Simulation summary

[r2SCAN+rVV10] Co2MnSi(111)/Cu(111) interface: work of separation per unit area = 3.53 J m⁻², minimum atom–atom distance between film and substrate = 2.28 Å, V_CPD = -1.17 eV
[r2SCAN+rVV10] Pd(111)/BaSe3(100) interface (remark: this method failed a lab check: work of separation): work of separation per unit area = 2.08 J m⁻²
[r2SCAN+rVV10] FePd(100)/Pd3S(001) interface: work of separation per unit area = 3.48 J m⁻², minimum atom–atom distance between film and substrate = 2.52 Å, V_CPD = -0.471 eV
[r2SCAN+rVV10] Fm-3m K2Se(110) on Pmc21 AlGaN2(100) [wurtzite (11-20)]: work of separation per unit area = 0.703 J m⁻², minimum atom–atom distance between film and substrate = 2.47 Å, potential step due to the interface dipole = -1.38 eV